{"formula": "Lu3ZnN", "sg": "P4/mmm", "xc": "DFT (PBEsol)", "bulk modulus [GPa]": 94}